Relaxed structures from a DFT study of the gas-phase silylation Co(acac)2 + SiH2Cl2 → Co(SiHCl2)(acac) + Hacac; Hacac: acetylacetone (enol), acac: acetylacetonate

They can include metastable forms and fragments. Learned potentials proposed many of the starting structures.

A free molecule (5 C, 2 Cl, 1 Co, 8 H, 2 O and 1 Si atoms, quartet), relaxed in ωB97X-D3(BJ):
19
pbc="F F F"
Co -1.493 -0.676 0.617
C 2.576 -1.62 0.221
H 2.751 -2.075 1.208
H 2.432 -2.442 -0.496
H 3.452 -1.026 -0.071
C 1.313 -0.799 0.279
O 0.263 -1.443 0.625
C 1.357 0.574 -0.026
H 2.324 0.992 -0.304
C 0.266 1.462 0.042
C 0.472 2.925 -0.256
H 0.172 3.513 0.625
H 1.512 3.16 -0.518
H -0.193 3.216 -1.083
O -0.929 1.136 0.356
Cl -3.624 -1.768 -2.117
Si -3.555 -1.655 -0.042
H -3.945 -3.019 0.405
Cl -5.152 -0.455 0.536

A free molecule (5 C, 2 Cl, 1 Co, 8 H, 2 O and 1 Si atoms, doublet), relaxed in ωB97X-D3(BJ):
19
pbc="F F F"
Co -0.715 -0.515 -1.496
C 0.168 3.049 0.548
H 0.78 3.518 -0.238
H -0.834 3.501 0.493
H 0.611 3.257 1.531
C 0.056 1.572 0.265
O -0.456 1.269 -0.859
C 0.504 0.638 1.218
H 0.926 1.018 2.148
C 0.438 -0.752 1.046
C 0.945 -1.667 2.133
H 1.333 -1.116 2.999
H 1.738 -2.309 1.719
H 0.126 -2.328 2.455
O -0.027 -1.358 0.021
Cl -0.027 -2.942 -4.298
Si -1.31 -2.078 -2.94
H -2.606 -2.753 -3.201
Cl -1.649 -0.004 -3.545

The products' complex (10 C, 2 Cl, 1 Co, 16 H, 4 O and 1 Si atoms, quartet), relaxed in ωB97X-D3(BJ):
34
pbc="F F F"
Co 0.074 1.139 0.246
C -3.579 1.074 2.367
H -3.233 1.653 3.238
H -4.598 1.385 2.101
H -3.585 0.014 2.663
C -2.597 1.262 1.237
O -1.4 0.908 1.497
C -3.047 1.792 0.013
H -4.104 2.05 -0.056
C -2.263 1.993 -1.142
C -2.916 2.537 -2.391
H -2.413 3.475 -2.673
H -3.99 2.721 -2.263
H -2.759 1.823 -3.214
O -1.018 1.75 -1.246
C 3.186 -3.77 -2.07
H 3.993 -3.286 -2.642
H 2.587 -4.362 -2.78
H 3.62 -4.431 -1.31
C 2.326 -2.714 -1.455
O 1.754 -1.916 -2.334
C 2.148 -2.574 -0.094
H 2.658 -3.26 0.58
C 1.364 -1.514 0.449
C 1.286 -1.303 1.93
H 2.02 -0.525 2.203
H 1.532 -2.217 2.488
H 0.289 -0.936 2.212
O 0.748 -0.715 -0.319
Cl 3.713 1.085 0.183
Si 2.098 2.242 0.899
H 1.227 -1.245 -1.821
H 2.509 3.623 0.525
Cl 2.371 2.241 2.981
